Computed values

Task: estimate the GGA-PBEsol result for CoNiCu (space group I4mm) (-1% uniaxial strain along [110]).
Answer: mean transverse strain ε_trans 0.387 %

Q: What does GGA-PBEsol give for hexagonal barium strontium niobium oxide Ba3SrNb2O9 (space group P63/mmc) (-1.5% uniaxial strain along [1-100])?
A: The mean transverse strain ε_trans is 0.479 %.

Q: What does GGA-PBE give for tetragonal lead titanium tantalum oxide Pb2TiTaO6 (space group P4/mmm) (+0.8% uniaxial strain along [110])?
A: The mean transverse strain ε_trans is -0.296 %.

Task: estimate the GGA-PBE result for tetragonal Sn-Al compound Sn2Al (space group I4/mmm) (-1.5% uniaxial strain along [110]).
Answer: mean transverse strain ε_trans 1.121 %

Q: What does rVV10 give for trigonal Co-Au-In compound Co2Au3In3 (space group P3m1) (-3% uniaxial strain along [0001])?
A: The mean transverse strain ε_trans is 1.471 %.

Task: estimate the GGA-PBEsol result for tetragonal La-Au-Ag-Al compound La2AuAgAl6 (space group P4mm) (+1% uniaxial strain along [010]).
Answer: mean transverse strain ε_trans -0.255 %

Q: What does GGA-PBE give for trigonal magnesium cobalt oxide MgCo7O8 (space group P3m1) (+1.5% uniaxial strain along [0001]) (remark: not the ground state)?
A: The mean transverse strain ε_trans is -0.513 %.

Task: estimate the GGA-PBE result for SrHfZn2 (space group P4/mmm) (+2% uniaxial strain along [001]).
Answer: mean transverse strain ε_trans -0.722 %

Task: estimate the GGA-PBE result for rhombohedral cobalt platinum silicide Co3PtSi4 (space group R3) (+2% uniaxial strain along [0001]).
Answer: mean transverse strain ε_trans -0.635 %

Q: What does GGA-PBEsol give for tetragonal titanium molybdenum nitride TiMoN (space group I-4m2) (-1% uniaxial strain along [001])?
A: The mean transverse strain ε_trans is 0.245 %.

Q: What does GGA-PBEsol give for trigonal ordered CdS0.5Te0.5 (space group P3m1) (+1% uniaxial strain along [11-20])?
A: The mean transverse strain ε_trans is -0.383 %.

Q: What does GGA-PBE give for ZrO2 (space group P42/nmc) (-0.5% uniaxial strain along [110])?
A: The mean transverse strain ε_trans is 0.108 %.

Task: estimate the r²SCAN result for trigonal ordered Cd0.75Hg0.25S (space group P3m1) (-1% uniaxial strain along [11-20]).
Answer: mean transverse strain ε_trans 0.364 %

Q: What does r²SCAN give for NbW2Mo3C6 (space group P3m1) (+4.5% uniaxial strain along [11-20])?
A: The mean transverse strain ε_trans is -1.064 %.

Q: What does PBE+D3(BJ) give for trigonal ScBP2 (space group P-3m1) (+1.5% uniaxial strain along [0001])?
A: The mean transverse strain ε_trans is -0.311 %.

Task: estimate the GGA-PBEsol result for delafossite YCuO2 (space group R-3m) (+1% uniaxial strain along [0001]).
Answer: mean transverse strain ε_trans -0.362 %